Computed values

Formula, Symmetry, Theory, Lowest optical phonon at the zone centre (negative if imaginary) [cm⁻¹]
ordered Sn0.25Ge0.125Si0.625, #160, r2SCAN meta-GGA, 47.21